{"formula": "Ru(Me-amd)2(CO) adsorbed on Ru(10-15)", "case": "Me-amd: N,N'-dimethylacetamidinate", "xc": "rev-vdW-DF2", "remark": "some starts fell apart, so it may be short-lived", "net QTAIM charge on the adsorbate [e]": -0.81, "adsorbate-induced work function change, one adsorbate per 1.69 nm² [eV]": -1.10, "largest harmonic frequency of the adsorbed species [cm-1]": 3061}
{"formula": "CH₂CH(CH₂)O* on Mo(321)", "xc": "rev-vdW-DF2", "net QTAIM charge on the adsorbate [e]": -1.43, "adsorbate-induced work function change, one adsorbate per 1.11 nm² [eV]": -0.28, "largest harmonic frequency of the adsorbed species [cm-1]": 2977}
{"formula": "Ir(C₂H₄)Cl₂* on Ir(111)", "xc": "rev-vdW-DF2", "remark": "some starts fell apart, so it may be short-lived", "net QTAIM charge on the adsorbate [e]": -0.21, "adsorbate-induced work function change, one adsorbate per 1.03 nm² [eV]": -0.75, "largest harmonic frequency of the adsorbed species [cm-1]": 3108}
{"formula": "Hf(OEt)4 adsorbed on amorphous SiO2 with 4.1 F per nm²", "case": "not dissociated, surface concentration 0.69E14 cm-2", "xc": "r2SCAN+rVV10", "remark": "one small patch, and a learned potential made the glass; the surface is metastable, as it has a lower form", "net atoms-in-molecules (Bader) charge on the adsorbate [e]": 0.03, "shift in the local vacuum level above the surface upon adsorption [eV]": -0.94}